Simulation summary

When ordered In$_{1.5}$Al$_{0.5}$O$_{3}$ [R3] is calculated with PBE+D3(BJ) (remark: doubtful: it includes the strain energy of another functional's geometry), the formation energy per atom is -2.0 eV atom⁻¹.
When tetragonal silver(I,III) oxide is calculated with DFT (PBEsol) (remark: doubtful), the formation energy per atom is -0.1 eV atom⁻¹. In experiments on AgO (P21/c), the formation enthalpy is -3 kcal/mol (298 K).
When Ga4Sc3AlO12 [P1] is calculated with r2SCAN+rVV10, the formation energy per atom is -2.9 eV atom⁻¹.
When K$_{4}$Na$_{4}$AsPCl$_{2}$ [Pm] is calculated with r2SCAN meta-GGA (remark: doubtful: it includes the strain energy of another functional's geometry), the formation energy per atom is -1.0 eV atom⁻¹.